DFT results

amorphous-phase InGaZnO4, In atom (neighbours O at 2.09, 2.15, 2.17, 2.17 and 2.20 Å; nearest metal Ga at 2.93 Å; 2.76 Å from the defect) at an O vacancy with one H 2.5 Å away (charge 0; as H on metal; the missing O was bonded to 2 In and 2 Zn; the metals nearest to the vacant site are In at 2.3 Å, Zn at 2.4 Å, Zn at 2.4 Å, In at 2.8 Å and Zn at 2.9 Å) by LAK on r2SCAN geometries (remark: a learned potential made the glass; it may ionize in a larger cell; this form is never the stable one in HSE06) -> net s spin on the atom (in its PAW sphere) 0.007 electrons, net p spin on the atom (in its PAW sphere) 0.002 electrons, net d spin on the atom (in its PAW sphere) 0.000 electrons